DFT results

Within PBEsol ΔSCF on r²SCAN geometries, the S–C complex (SN–CN) in wurtzite AlN (P6_3mc, no. 186) (charge 0, atom: Al with 1 C at 1.87 Å, 2 N at 1.87 Å and 1 S at 2.23 Å, 1.9 Å from the defect) (remark: such values missed their lab check, which had only other elements) is found to have a binding-energy shift of the Al 2p photoemission peak from its position in the defect-free material of -0.59 eV.